Computed values

1. GaNiMo₄S₈ (F-43m): DFT (r2SCAN) calculated band gap 0.00 eV